First-principles data

YCo₂Cu₃ in P6/mmm, No. 191 (double counting: fixed, bands: pbesol, kelvin: 600) was studied in PBEsol+DMFT at 600 K with a fixed double counting, paramagnetic, where its gap in the paramagnetic DMFT spectral function equals 0.0 eV, its DMFT mass enhancement 1/Z equals 2.00, its γ_DMFT per f.u. equals 68.9 mJ/(mol K²), its largest PM-state long-lived site magnetic moment along one axis calculated with DMFT equals 0.65 μ_B and its maximum instantaneous local moment along a single axis (DMFT) equals 1.50 μ_B.
Within r2SCAN+DMFT at 600 K with a fixed double counting, paramagnetic, CaY2CrFe2C6 in Amm2 (double counting: fixed, bands: r2scan, kelvin: 600) is found to have a gap in the paramagnetic DMFT spectral function of 0.0 eV, a largest PM-state long-lived site magnetic moment along one axis calculated with DMFT of 1.00 μ_B and a maximum instantaneous local moment along a single axis (DMFT) of 2.17 μ_B.
Nb₂Mn₂Al in C2/m, No. 12 (double counting: fixed, bands: pbesol, kelvin: 600) was studied in PBEsol+DMFT at 600 K with a fixed double counting, paramagnetic, where its gap in the paramagnetic DMFT spectral function equals 0.0 eV, its DMFT mass enhancement 1/Z equals 1.78, its γ_DMFT per f.u. equals 22.2 mJ/(mol K²), its largest PM-state long-lived site magnetic moment along one axis calculated with DMFT equals 1.08 μ_B and its maximum instantaneous local moment along a single axis (DMFT) equals 2.24 μ_B.
Co₃Ni in Pm3̄m, No. 221 (double counting: fixed, bands: r2scan, kelvin: 600) was studied in r2SCAN+DMFT at 600 K with a fixed double counting, paramagnetic, where its gap in the paramagnetic DMFT spectral function equals 0.0 eV and its largest PM-state long-lived site magnetic moment along one axis calculated with DMFT equals 0.71 μ_B.
Fe5Sn in Cmmm (double counting: fixed, bands: pbesol, kelvin: 600) was studied in PBEsol+DMFT at 600 K with a fixed double counting, paramagnetic, where its gap in the paramagnetic DMFT spectral function equals 0.0 eV, its largest PM-state long-lived site magnetic moment along one axis calculated with DMFT equals 2.35 μ_B and its maximum instantaneous local moment along a single axis (DMFT) equals 2.62 μ_B.
ZrNbMn₄ in R3m, No. 160 (double counting: fixed, bands: r2scan, kelvin: 600) was studied in r2SCAN+DMFT at 600 K with a fixed double counting, paramagnetic, where its gap in the paramagnetic DMFT spectral function equals 0.0 eV, its largest PM-state long-lived site magnetic moment along one axis calculated with DMFT equals 1.12 μ_B and its maximum instantaneous local moment along a single axis (DMFT) equals 2.35 μ_B.
NaCaNi₂Ti₈N₁₂ in C2/m, No. 12 (double counting: fixed, bands: pbesol, kelvin: 600) was studied in PBEsol+DMFT at 600 K with a fixed double counting, paramagnetic, where its gap in the paramagnetic DMFT spectral function equals 0.0 eV, its DMFT mass enhancement 1/Z equals 3.43, its γ_DMFT per f.u. equals 99.0 mJ/(mol K²), its largest PM-state long-lived site magnetic moment along one axis calculated with DMFT equals 0.63 μ_B and its maximum instantaneous local moment along a single axis (DMFT) equals 1.36 μ_B.
VCo₃Pd₂ in C2/m, No. 12 (double counting: fixed, bands: pbesol, kelvin: 600) was studied in PBEsol+DMFT at 600 K with a fixed double counting, paramagnetic, where its gap in the paramagnetic DMFT spectral function equals 0.0 eV, its DMFT mass enhancement 1/Z equals 2.12, its γ_DMFT per f.u. equals 59.9 mJ/(mol K²), its largest PM-state long-lived site magnetic moment along one axis calculated with DMFT equals 0.84 μ_B and its maximum instantaneous local moment along a single axis (DMFT) equals 2.01 μ_B.
Ti2Co2NiCuIn2 in P-4m2 (double counting: fixed, bands: r2scan, kelvin: 600) was studied in r2SCAN+DMFT at 600 K with a fixed double counting, paramagnetic, where its gap in the paramagnetic DMFT spectral function equals 0.0 eV, its largest PM-state long-lived site magnetic moment along one axis calculated with DMFT equals 0.49 μ_B and its maximum instantaneous local moment along a single axis (DMFT) equals 1.58 μ_B.
Sr2TiVN4 in P4mm (double counting: fixed, bands: r2scan, kelvin: 600) was studied in r2SCAN+DMFT at 600 K with a fixed double counting, paramagnetic, where its gap in the paramagnetic DMFT spectral function equals 0.0 eV, its largest PM-state long-lived site magnetic moment along one axis calculated with DMFT equals 0.84 μ_B and its maximum instantaneous local moment along a single axis (DMFT) equals 1.69 μ_B.
LiCuMg₅NiO₈ in Immm, No. 71 (double counting: fixed, bands: r2scan, kelvin: 600) was studied in r2SCAN+DMFT at 600 K with a fixed double counting, paramagnetic, where its gap in the paramagnetic DMFT spectral function equals 0.0 eV, its largest PM-state long-lived site magnetic moment along one axis calculated with DMFT equals 1.82 μ_B and its maximum instantaneous local moment along a single axis (DMFT) equals 1.87 μ_B.
Within PBEsol+DMFT at 600 K with a fixed double counting, paramagnetic, TiTaMn₂ in Fm3̄m, No. 225 (double counting: fixed, bands: pbesol, kelvin: 600) is found to have a gap in the paramagnetic DMFT spectral function of 0.0 eV, a DMFT mass enhancement 1/Z of 1.31, a γ_DMFT per f.u. of 10.4 mJ/(mol K²), a DMFT local moment m_loc on long timescales of 0.23 μ_B and a DMFT instantaneous local magnetic moment of 1.86 μ_B.